Formula; Symmetry; Method; Calculated band gap [eV]
tetragonal Ra5Sc4O11; I4/mmm; r2SCAN; 2.00